Formula  Space group  Case  Theory  Remark  Result
gas-phase dissociative electron attachment e⁻ + AsMe2(tBu) → AsMe(tBu) + CH3⁻  -  -  PBE0-D3(BJ)//ωB97X-D3(BJ)  not checked against measurements  thermodynamic threshold energy at 0 K 2.77 eV
a-In-Zn-O (cation ratio In:Zn = 5:1)  -  In atom (bonded to 5 O; to 6 O without the defect; 2.10 Å from the defect) at an O vacancy (charge 0; the missing O was bonded to 3 In; nearest metals In at 1.6 Å, In at 1.9 Å, In at 2.1 Å, In at 3.6 Å and In at 3.6 Å)  r2SCAN meta-GGA  not checked against measurements; a learned potential made the glass; with the core hole its sign may differ  In 1s binding energy shift without final-state effects, relative to the In average in the defect-free film 0.20 eV; initial-state contribution to the In 1s binding energy shift, referenced to the same atom with no defect present 0.57 eV
NbC  Fm-3m, No. 225  vacancy-assisted Be migration, replacing niobium, with a niobium-site vacancy as its partner  r2SCAN meta-GGA  not checked against measurements; activation energies built on it missed their lab check  3D migration barrier 3.24 eV; peak energy of the highest impurity–vacancy exchange step, measured from the most strongly bound impurity–vacancy pair 2.09 eV
m-HfO₂  -  Br on the O site (BrO), charge +2, spin 1/2, on the O site with 3 Hf at a mean 2.08 Å, about C1 symmetry, nucleus: O with 3 Hf at 2.04 to 2.15 Å, 2.64 Å from the atom with the most spin  HSE06 hybrid DFT  this charge is never the stable one  ¹⁷O hyperfine coupling (Axx + Ayy + Azz)/3 -7.60 MHz; ¹⁷O anisotropic hfi parameter (A∥ − a)/2 -6.12 MHz; ¹⁷O nuclear quadrupole coupling e²Qq/h -0.91 MHz; ηQ 0.32; Voronoi atomic spin population ρ 0.034 electrons; s-orbital spin population in the atom's PAW sphere 0.001 electrons
amorphous SnO2  -  one triplet O2 molecule  r²SCAN on r²SCAN+rVV10 geometries  not checked against measurements; a learned potential made the glass; the search can miss sites where the gas takes an electron or reacts; in some cells the gas is partly an ion, which semilocal DFT favours, or some of the gas's spin passes to the glass, or a lower path may be missing, or what the saddle joins is unconfirmed, or the barrier is only a lower bound for its path, or the top is approximate, as no saddle converged, or one of the path's saddles is unconfirmed, so the barrier may be too low  median permeation barrier over 5 cells (highest point on the lowest-barrier path through the glass, relative to the free gas) 4.05 eV; migration barrier from the lowest-energy site to the highest saddle point on the most favorable path through the glass, median across 5 simulation cells 2.71 eV
In₂O₃ (amorphous)  -  in the absence of defects  LAK on r²SCAN geometries  such values missed their lab check, which had only other elements; a learned potential made the glass  mean ¹¹⁵In NQCC magnitude (C_Q, average of 7 quenched configurations) 195 MHz; minimum over 7 quenched structures of the average absolute quadrupolar coupling C_Q for ¹¹⁵In 189 MHz; maximum over 7 quenched structures of the average absolute quadrupolar coupling C_Q for ¹¹⁵In 201 MHz; 1σ dispersion of the mean absolute C_Q(¹¹⁵In) over 7 quenched samples 4 MHz
rutile (TiO₂)  -  Mo interstitial (Moᵢ)  DD-RSH-CAM  a lower state may be missing; a further charge may be stable; this method missed its lab check  maximum stable charge state, q_max 6 e; lowest value of q among the stable charge states 0.00 e
thermal ALD of TiSi on Si-terminated TiSi(210) (axes b < c < a) from Ti(N(CH3)2)3Cp, then SiCl4, then H2  -  doses: 10 Pa for 2 s then 100 Pa for 10 s then 100 Pa for 10 s, with 5 s purges  a mean-field microkinetic model on rev-vdW-DF2 (worse than guessing on published processes)  this model missed its lab check; the model has no sink for the precursor's carbon, so any that stays limits growth; some by-products' volatility is assumed; no growth of TiSi, with solid C favoured; that may be false, as this functional puts deposition too far uphill; not yet steady  net growth per cycle (GPC) of Si at 200 °C 0.0063 atoms/nm²; net growth per cycle (GPC) of Ti at 200 °C 0.00 atoms/nm²
a-In-Ga-O (cation ratio In:Ga = 1:1)  -  O atom (neighbours Ga at 1.79 Å (which has 4 O), In at 2.11 Å (5 O), In at 2.12 Å (6 O)), defect-free quenched configuration #5  r2SCAN meta-GGA  not checked against measurements; a learned potential made the glass  O 1s binding energy shift without final-state effects, relative to the O average in the defect-free film -0.21 eV
α-Al₂O₃  -  complex formed by the H interstitial and Ga on the Al site (Hᵢ–Ga_{Al}), total spin moment of 1 μB in the 0 charge state and 0 μB in the -1 charge state  r²SCAN + one-dimensional multiphonon theory with HSE06 coupling  one charge is never the lowest (negative U); such values missed their lab check badly, and real capture can be far faster  direct nonradiative multiphonon electron capture cross section at room temperature, initial charge state 0 1.7e-15 cm²
a-In–Ga–Zn–O with cation ratio In:Ga:Zn = 1:1:4  -  O atom (bonded to 1 In and 3 Zn; 3.66 Å from the defect) at interstitial H (charge +1; as a hydroxyl; nearest metals Zn at 2.4 Å, Zn at 2.4 Å, Zn at 2.5 Å, Zn at 2.7 Å and In at 2.7 Å)  HSE06 on r²SCAN geometries  such values missed their lab check; a learned potential made the glass  C_Q(¹⁷O) -2.26 MHz
Ru diffusion along the Σ5 (001) twist grain boundary in fcc Ir  -  -  RPBE  the same calculation in r2SCAN missed its lab check  Q = E_f + Em along [310] (E_f = 0 if no defect must form) 2.55 eV; Q = E_f + Em along [-130] (E_f = 0 if no defect must form) 2.58 eV
an O vacancy near the interface of SiO2 on the polar faces of Al0.25Ga0.75N  -  4.4 Å into the amorphous SiO2 from interface 1, the metal face, (0001), of Al0.25Ga0.75N against SiO2, at a site bonded to 2 Si, Fermi level at the VBM of Al0.25Ga0.75N, against O2 molecules  r2SCAN meta-GGA  one site in one model; not checked against measurements  E^f (q = 0) 5.56 eV
thermal ALD of NiAl on Al-terminated NiAl(100) from NiCl2, then Al(CH3)2Cl, then H2  -  doses: 10 Pa for 2 s then 100 Pa for 10 s then 100 Pa for 10 s, with 5 s purges  a mean-field microkinetic model on rev-vdW-DF2 (worse than guessing on published processes)  this model missed its lab check; growth may be false or begin too cold, as the functionals may put it too far downhill; growth from the precursor alone may be false; saturation is unsure, as dense layers rebuild the surface; no growth of NiAl, with solid C favoured; not yet steady; growth may be false, as a reactant would probably just condense; a gap in growth may be false, as a full layer can jam in the model  net growth per cycle (GPC) of Al at 100 °C 0.00 atoms/nm²; net growth per cycle (GPC) of Ni at 100 °C 0.068 atoms/nm²
Si  Fd-3m, No. 227  S on Si's site at the perfect screw dislocation, Burgers vector 1/2⟨110⟩, line along ⟨110⟩, core structure: glide set, reconstructed with a double period, one defect per 15.4 Å of line  HSE06 on r²SCAN geometries  not checked against measurements  equilibrium charge state q at the dislocation core for EF = E_VBM + Eg/2 0.00 e; ground-state charge of the defect in bulk material away from the dislocation, EF at the middle of the band gap 1 e; ε(+1/0) − E_VBM,bulk at the core 0.49 eV; ε(+2/+1) − E_VBM in the bulk 0.55 eV; ε(+1/0) − E_VBM in the bulk 0.92 eV
grain-boundary Ni in fcc Cu (Σ17 symmetric tilt, (410) plane, [001] axis)  -  replacing Cu at the most compressed boundary site, coverage of one solute atom per 0.79 nm²  r2SCAN meta-GGA  this method missed its lab check  ΔE_seg (bulk Cu substitutional reference, negative = exothermic segregation) 0.06 eV
zinc-blende GaP  -  complex formed by O on the P site and Mg on the Ga site (OP–MgGa), charge state 0, C_3v symmetry  HSE06 at r²SCAN's lattice  the cell may be too small  length of the Mg–O bond at the defect center in a supercell of 64 lattice sites with single-k-point sampling 2.099 angstrom
W monomer on Ta(110) with a quarter of the first-layer atoms replaced by Pd  -  -  transition-state theory on PBEsol with r²SCAN+rVV10's prefactor  not checked against measurements; the added element's arrangement is assumed; the prefactor is assumed, and may be tenfold off  exchange frequency per pathway with a surface atom at 25 °C 6.3e-05 s⁻¹; exchange frequency per pathway with a surface atom at 100 °C 0.15 s⁻¹; exchange frequency per pathway with a surface atom at 250 °C 1000 s⁻¹; exchange frequency per pathway with a surface atom at 400 °C 140000 s⁻¹
gaseous VCl3(NEt2)⁺  -  singlet, cation of: trichloro(diethylamido)vanadium  B2GP-PLYP-D3(BJ)//ωB97X-D3(BJ)  the ion is at best metastable  electronic energy of the triplet state with respect to the singlet state 1.52 eV
monoclinic ZrO₂  P2₁/c, No. 14  complex formed by a native O interstitial and Cl on the O site (Oᵢ–Cl_{O}), charge -2, spin 1/2, on the O site with 3 Zr at a mean 2.09 Å, about C1 symmetry, nucleus: Zr with 6 O at 2.11 to 2.28 Å and 1 Cl at 2.48 Å, with the most spin  PBEsol on HSE06 geometries  -  Voronoi atomic spin population ρ 0.309 electrons
ZrHfO₄  Pc, No. 7  complex formed by Ti on the Hf site and F on the O site (TiHf–FO), ordered alloy, lowest-energy configuration for each charge state  r2SCAN meta-GGA  not checked against measurements  (0/-1) acceptor level above the valence band 3.98 eV; dε(0/-1)/dP, referenced to the VBM 20 meV/GPa; pressure coefficient of the (0/-1) transition level relative to the conduction band, as depth below the CBM -7 meV/GPa
reaction Rh(acac)(cod)* → Rh(cod)* + acac* on Rh(111) precovered with 10.2 Si per nm²  -  1.57 nm² cell, acac: acetylacetonate, cod: 1,5-cyclooctadiene  r²SCAN+rVV10//rev-vdW-DF2  the same calculation in rev-vdW-DF2 missed its lab check on clean surfaces' barriers; only an estimate, as no saddle converged; the slab's lower magnetic state isn't used; it binds differently on the clean surface; the clean surface's value is doubtful  TS energy shift, covered minus clean surface, gas-referenced -1.08 eV
O vacancy with 2 F atoms added near the interface between amorphous Al₂O₃ and monolayer MoS₂  -  1.5 angstroms inside the Al₂O₃ (amorphous) from interface 1  HSE06+D3(BJ)  one site in one model; includes a wider rearrangement of the stack; a lower structure may be missing; not checked against measurements  binding energy (positive if bound) relative to 2 free F atoms (Fermi level at the VBM of monolayer MoS2) 6.75 eV; binding energy (positive if bound) relative to 2 free F atoms (Fermi level at mid-gap of monolayer MoS2) 8.87 eV; binding energy (positive if bound) relative to 2 free F atoms (Fermi level at the CBM of monolayer MoS2) 10.99 eV
polar Pca2₁ HfO₂ with cation-site fractions of 6.25% Si and 6.25% Ti  -  σ = 0, Hf₂₈Si₂Ti₂O₆₄ SQS (one configuration), homogeneous P reversal through Pbcm, O anions traversing the metal planes  DFT (PBEsol)  not checked against measurements; the polar phase is strongly distorted  transition-state energy for polarization switching, relative to the initial polar state 164.0 meV per formula unit; energy difference between the reversed and initial states at fixed dopant positions 2.5 meV per formula unit; Ps along c (ΔP/2) 88.5 μC cm⁻²